First-principles data

rVV10 run on monoclinic Hf3S2SeTe3 (No. 8), freestanding sheet, 1 layer thick finished: density of states within about 0.2 eV of the Fermi level = 0.212 states/eV per atom
TPSS run on orthorhombic thallium pentaphosphide (TlP5) (No. 26) finished: calculated widest gap near the Fermi level = 1.279 eV, calculated gap between filled and empty levels = 1.279 eV
PBEsol run on tetragonal nickel copper silicide NiCu2Si (No. 119), neutral V_Cu center (site 2 of 2), pure-element reservoirs, 32-atom supercell finished: formation energy = 0.7 eV
HSEsol run on hafnium tin selenide Hf2SnSe6, freestanding sheet finished: electron affinity = 5.6 eV
r2SCAN run on tetragonal TaRh2Al intermetallic (No. 123), (110) face, 8.1 Å slab finished: surface energy = 2.6 J/m²
r2SCAN run on YHfNi (P4/nmm), (101) surface, 14.6 Å film finished: density of states within about 0.2 eV of the Fermi level = 0.912 states/eV per atom
SOGGA run on B2 NiMn (No. 221) finished: density of states within about 0.4 eV of the Fermi level = 0.739 states/eV per atom, spin polarisation near the Fermi level = -45.65 %, largest spin moment on one atom = 3.508 μB
MACE-MPA-0 (machine-learned potential) run on orthorhombic AuCu2Zn intermetallic (No. 47), Co_Cu center, 1 in every 16 substituted finished: substitution energy = 0.6 eV
HSE06 run on monoclinic RbKSb2S4(100) surface (No. 5), 11.4 Å slab finished: surface energy = 0.2 J/m²
PBEsol run on cubic manganese diantimonide (MnSb2) (No. 205) finished: lowest optical phonon at the zone centre (negative if imaginary) = 39.87 cm⁻¹
PBEsol run on tetragonal Mg5Y intermetallic (No. 123), (101) face, 6.7 Å slab finished: work function = 3.6 eV
PBEsol run on monoclinic CuGaOS(001) surface (No. 14), 14.7 Å slab finished: electron affinity = 4.3 eV
r2SCAN run on MgY3Zn4 (R-3m) finished: density of states within about 0.4 eV of the Fermi level = 0.565 states/eV per atom
PBEsol run on hexagonal barium gallium germanide BaGaGe (No. 187) finished: calculated band gap = 0.0 eV
AM05 run on Hf5Te4 (I4/m), Y substituting for Hf (12-fold site), 10% Y finished: density of states within about 0.4 eV of the Fermi level = 0.630 states/eV per atom
r²SCAN+D3(BJ) run on tetragonal Mg8Bi intermetallic (No. 139) finished: density of states within about 0.2 eV of the Fermi level = 0.376 states/eV per atom
BLYP run on monoclinic Ga3Al4P3Sb4 (No. 8), neutral V_Sb center (site 1 of 4), pure-element reservoirs, 42-atom supercell (remark: doubtful: it includes the strain energy of another functional's geometry) finished: formation energy = 1.8 eV
PBEsol run on hexagonal Hf3Ti2Pt3 intermetallic (No. 193), neutral V_Pt center, supercell of 32 atoms finished: density of states within about 0.4 eV of the Fermi level = 1.007 states/eV per atom
r²SCAN+D3(BJ) run on monoclinic VSCl (No. 12) finished: mean spacing of the layers = 5.904 Å
optB86b-vdW run on rhombohedral InAl4P4Sb (No. 160), neutral V_Sb center, supercell of 40 atoms finished: net spin moment of the cell = 1.001 μB, largest spin moment on one atom = 0.222 μB
r2SCAN run on YSeF (P21/m), P substituting for Se (site 1 of 4), 12.5% P finished: lattice constant a = 9.982 Å, lattice constant b = 4.054 Å, lattice constant c = 13.12 Å, mean distance from the doped site to its 5 nearest neighbours = 2.968 Å, change in volume per atom = -0.188 %
r²SCAN+rVV10 run on Zr6CoIn2 (P-62m) finished: density of states within about 0.4 eV of the Fermi level = 1.062 states/eV per atom
HSE06 run on monoclinic scandium niobate (ScNbO4) (No. 15), (010) face, 10.5 Å slab (remark: doubtful: the cells may differ in a second way, such as a distortion that only some of them made, so their differences needn't come from the stated change) finished: surface energy = 1.0 J/m²
r2SCAN run on rhombohedral nickel carbide, F_C center, 1 in every 8 substituted finished: lattice constant a = 4.588 Å, lattice constant c = 12.84 Å, mean distance from the doped site to its 6 nearest neighbours = 2.059 Å, change in volume per atom = 1.794 %
HSE06 run on monoclinic manganese silver aluminum sulfide Mn2Ag2AlS6(010) surface (No. 12), 5.1 Å slab (remark: doubtful: it includes the strain energy of another functional's geometry) finished: surface energy = 0.4 J/m²
PET-OMat-S (machine-learned potential) run on tetragonal AgIn3As2Te2 (No. 115), Tl_In center (next to 2 As and 2 Te), 1 in every 12 substituted finished: substitution energy = 0.7 eV
r2SCAN run on Ag2SnSSe2 (Cmc21), (010) surface, 7.2 Å film finished: electron affinity = 4.6 eV
BEEF-vdW run on tetragonal Ba2Pb2TaNb3O12 (No. 107) (remark: doubtful: it includes the strain energy of another functional's geometry) finished: energy of mixing from BaPbTa2O6 and BaPbNb2O6 in the P4/mmm structure = -5.763 meV/atom
r2SCAN run on monoclinic Sn3GeSe4 (No. 13) (remark: doubtful: it includes the strain energy of another functional's geometry) finished: formation energy = -0.3 eV per atom
LDA run on rock-salt tin selenide (No. 225), Co_Sn center, with 6.25% cobalt (remark: doubtful) finished: net spin moment of the cell = 2.998 μB
HSE06 run on triclinic Ga3BAs4 (No. 1), Te_B center, 1 in every 4 substituted finished: substitution energy = 1.1 eV
MS-B86bl run on tetragonal zirconium nickel silicide ZrNi2Si2 (No. 139), Zn_Si center, 1 in every 10 substituted (remark: doubtful: it includes the strain energy of another functional's geometry) finished: substitution energy = 1.6 eV